Computed values

Formula & Space group & Functional & Volume [Å³ per atom] \\
\hline
AuBiTe$_{2}$ & R$\bar{3}$m, rhombohedral & HSE12 & 28 \\